- cubic BaF2 [Fm-3m]: PBE0 calculated VBM–CBM gap 9.5 eV [measured: band gap 11.0 eV (cubic fluorite)]
- Cs5P5Se12 [P-4], based on the r²SCAN-rVV10 crystal structure: G0W0@HSE06 calculated VBM–CBM gap 3.0 eV [measured: optical gap 2.17 eV (approximate absorption edge)]